Calculations on N2 Sc1 Y1 in P4/mmm (ε_[110] = +2%, uniaxial) with DFT (LDA) yield an E$_{strain}$ of 5.035 meV per atom and an applied uniaxial stress (σ > 0 for tension) of 6.540 GPa. Calculations on ordered In$_{0.5}$Ga$_{0.5}$N in P3m1 (ε_[11$\bar{2}$0] = -1%, uniaxial) with MACE-MPA-0 (machine-learned potential) yield an E$_{strain}$ of 0.698 meV per atom and an applied uniaxial stress (σ > 0 for tension) of -1.619 GPa. With rev-vdW-DF2, we obtain for ordered In$_{0.75}$Ga$_{0.25}$Se$_{0.5}$S$_{0.5}$ in P3m1 (+4.5% biaxial (0001) strain at constant perpendicular cell length) an E$_{strain}$ of 28.19 meV per atom and an avg. in-plane stress (+ = tension) of 3.347 GPa. Calculations on a freestanding sheet of Sb2 Se1 Te2 (biaxial in-plane strain ε = +1.2%) with DFT (LDA) yield an E$_{strain}$ of 2.354 meV per atom and an average in-plane stress (tensile positive) of 1.031 N/m. Calculations on Mo1 O9 W2 in P$\bar{3}$m1 (ε_[0001] = +1.5%, uniaxial) with SevenNet-l3i5 (machine-learned potential) yield an E$_{strain}$ of 1.617 meV per atom and an applied uniaxial stress (σ > 0 for tension) of 2.438 GPa. With SevenNet-0 (machine-learned potential), we obtain for AgAl in R-3m (+0.8% uniaxial strain along [0001]) an E$_{strain}$ of 0.338 meV per atom and an applied uniaxial stress (σ > 0 for tension) of 0.785 GPa. With SevenNet-l3i5 (machine-learned potential), we obtain for ordered CuS$_{0.5}$Se$_{0.5}$ in P3m1 (-2% isotropic strain within the (100) plane) an E$_{strain}$ of 3.455 meV per atom and an avg. in-plane stress (+ = tension) of -1.569 GPa. With PET-OMat-S (machine-learned potential), we obtain for In5NAs4 in R3m (+6.75% shear strain between [0001] and [1-100]) an E$_{strain}$ of 8.045 meV per atom and a tangential stress of 1.380 GPa. With DFT-PBEsol, we obtain for Ge2 Nb1 O8 Sc1 in I$\bar{4}$ (ε_[001] = -1%, uniaxial) an E$_{strain}$ of 0.896 meV per atom and an applied uniaxial stress (σ > 0 for tension) of -2.541 GPa. With DFT-PBE, we obtain for monoclinic HfO$_2$ (+0.75% isotropic strain within the (001) plane) (remark: doubtful) an E$_{strain}$ of 1.503 meV per atom. Calculations on ordered Sc$_{0.5}$Ga$_{0.5}$N in P$\bar{4}$m2 (ε_[100] = +3%, uniaxial) with revPBE yield an E$_{strain}$ of 6.288 meV per atom and an applied uniaxial stress (σ > 0 for tension) of 4.836 GPa. Calculations on Ca1 Mn1 S1 Se1 in Cm ([100] axis strained by +1.6%, remaining dimensions unchanged) with PET-OMat-S (machine-learned potential) yield an E$_{strain}$ of 1.648 meV per atom and an applied uniaxial stress (σ > 0 for tension) of 1.469 GPa.